Calculations on an O atom (bonded to 1 In and 3 Zn; 3.93 Å from the defect) at interstitial H (charge -1; as a hydroxyl; nearest metals Ga at 2.3 Å, Ga at 2.3 Å, Zn at 2.4 Å, Zn at 2.5 Å and In at 3.2 Å) in a-InGaZnO4 obtained at a quenching rate of 270 K ps⁻¹ with r²SCAN (remark: not checked against measurements; a learned potential made the glass; metals trap two of the electrons, and in HSE06 such forms are almost never as stable as charge +1; includes a lasting rearrangement of the glass; without the cell's charged background, about 0.2 eV higher per unit of positive charge; with the core hole its sign may differ) yield an initial-state O 1s binding-energy shift (relative to its element's mean in the defect-free film) of -0.05 eV and an initial-state O 1s binding-energy shift (relative to the same atom without the defect) of 0.28 eV.